Simulation summary

Compound  System  Theory  Remark  Result
hydrogenated amorphous silicon nitride (a-SiN:H, 20 at.% H, Si44N62H26 supercell)  reaction Si-N + H2S → Si-SH + H-N of one molecule with one Si-N bond, representative scissile bond of 1.75 Å, attacked Si center 4-fold coordinated by N, departing N 3-fold by Si, angled 112° and 124° from that bond  rev-vdW-DF2 on r2SCAN+rVV10 geometries  the same calculation in r2SCAN+rVV10 missed its lab check on reaction energies; the glass is a bond-switching model; other bonds change too; the attacked bond doesn't fully break  ΔE_rxn (vs. free molecule + empty glass, negative = favourable) 5.14 eV
dissociation of adsorbed SiClF3 into adsorbed SiClF2 and F on Si/Ti-terminated C54 TiSi2(131) (a < b < c setting)  -  optB88-vdW//rev-vdW-DF2  not checked against measurements  reaction energy E_rxn, non-interacting separate adsorbates -1.75 eV
α-cristobalite SiO2(101) surface with 4.9 single silanols/nm²  etch step (*O)2ZrF2 + HF(g) + H2O(g) → (*O)ZrF3···*OH + H2O(g) (HF adding across the Zr-O back bond, with H2O as the proton's relay; once the site has reacted with 1 HF; Zr in place of the reacting Si atom; the site also has a dative bond to *OH), lateral cell size: 1.63 nm²  HSE06-D3(BJ)//r2SCAN+rVV10  not checked against measurements; the product is barely a minimum  reaction energy from separated reactants to adsorbed products -1.48 eV; energy required to desorb the volatile reaction product 0.84 eV
clean Ru(0001) surface  reaction C6H9* + H2 → hexyne + H* at a full inhibitor layer of 3-hexyne (bound by hexyne → C6H9* + ½ H2; 3.2 per nm²), 1.57 nm² periodic slab model  optB88-vdW//r2SCAN+rVV10  r2SCAN+rVV10 missed its lab check on layers' densities and losses  ΔE, separated reactants → adsorbed products -0.83 eV; reaction energy from the separated reactants to the separated products 1.47 eV; energy cost of desorbing the volatile by-product 2.29 eV
the reaction NH* → H* + N* on Si-terminated tetragonal MoSi2(112)  -  r2SCAN+rVV10//rev-vdW-DF2  not checked against measurements; the surface itself rearranges  reaction energy E_rxn, non-interacting separate adsorbates -0.06 eV
CH2OH* → CH2* + OH* on W(110)  -  optB88-vdW//rev-vdW-DF2  not checked against measurements  reaction energy E_rxn, non-interacting separate adsorbates -1.65 eV
amorphous Si3N4 with 4.3 NH2 and 4.3 NH per nm²  reaction N-H* + SiMe3(NEt2) → N-SiMe3* + HNEt2 (SiMe3(NEt2) = (diethylamino)trimethylsilane), 1.16 nm² cell  ωB97M-V//r2SCAN+rVV10  not checked against measurements; its edge-sharing tetrahedra may be unusually reactive; one patch of a glass that a learned potential made; the slab has a lower form  ΔE, separated reactants → adsorbed products -1.11 eV; reaction energy from the separated reactants to the separated products -0.41 eV; overall reaction energy, separated reactants to separated products (annealed surface) -0.54 eV; energy cost of desorbing the volatile by-product 0.70 eV
surface reaction RhF6* + AlI2* ⟶ RhF5* + AlFI2* on the Al/Rh-terminated RhAl(110) slab  -  RPBE//rev-vdW-DF2  this method puts whole depositions too far uphill; a pose with a barely broken bond is lower; a bond is so stretched that an adsorbate may be little more than its pieces  reaction energy E_rxn, non-interacting separate adsorbates -4.21 eV
the reaction cyclo[CH(CH2CH3)CH2CH2CH2CH2]* → cyclo[C(CH2CH3)CH2CH2CH2CH2]* + H* on Mo(110)  -  RPBE//rev-vdW-DF2  not checked against measurements  reaction energy E_rxn, non-interacting separate adsorbates 0.25 eV
Si(100)-(2×1), with one F on each dimer atom  etch step (*Si)2(*SiF)Si• + CF3I(g) → (*Si)2(*SiF)SiI + CF3(g) (the dangling bond taking I from CF3I), 1.18 nm² cell  RPBE//r2SCAN+rVV10  not checked against measurements  reaction energy from separated reactants to separated products -0.34 eV; reaction energy from separated reactants to adsorbed products -0.26 eV; energy required to desorb the volatile reaction product -0.07 eV
CH2CCHCCH* ⟶ CHCCHCCH* + H* at the Si-terminated (011) facet of PtSi (lattice constants b < a < c)  -  r2SCAN+rVV10//rev-vdW-DF2  not checked against measurements  reaction energy E_rxn, non-interacting separate adsorbates -0.07 eV
the reaction SiH2F2* → SiHF2* + H* on Ni-terminated δ-Ni2Si(100) (axes b < a < c)  -  RPBE//rev-vdW-DF2  not checked against measurements  reaction energy E_rxn, non-interacting separate adsorbates -0.01 eV